Calculated properties

With HSE, we obtain for In on Ge's site next to N on Ge's site in diamond-cubic Ge (Fd-3m) (at the measured lattice, charge -1, spin 1/2, about C3v symmetry, nucleus: Ge with 1 N at 2.06 Å and 3 Ge at 2.49 to 2.51 Å, with the most spin, mean of 3 alike) (remark: the cell is far too small for this state; sensitive to the k-mesh; the isotropic part lacks core polarization) a ⁷³Ge Fermi contact hyperfine interaction of -68.6 MHz and a ⁷³Ge dipolar hyperfine constant T (A∥ = a_iso + 2T) of -2.35 MHz.

With r²SCAN on HSE06 geometries, we obtain for Au on the Si site in zinc-blende Si0.5Ge0.5 (an ordered alloy, charge +1, spin 1, about C1 symmetry, nucleus: Ge with 3 Si at 2.38 to 2.41 Å and 1 Au at 2.49 Å, 2.49 Å from the atom with the most spin) (remark: the ground state is unsure; the isotropic part lacks core polarization) a ⁷³Ge Fermi contact hyperfine interaction of -14.2 MHz and a ⁷³Ge dipolar hyperfine constant T (A∥ = a_iso + 2T) of -5.71 MHz.

With r²SCAN on HSE06 geometries, we obtain for the H-F pair (H_i–F_O) in α-quartz germanium dioxide (charge +1, spin 1/2, about C1 symmetry, nucleus: Ge with 3 O at 1.76 to 1.94 Å, part of the defect and with the most spin) (remark: this charge is never the stable one; the isotropic part lacks core polarization) a ⁷³Ge Fermi contact hyperfine interaction of -833 MHz and a ⁷³Ge dipolar hyperfine constant T (A∥ = a_iso + 2T) of -16.1 MHz.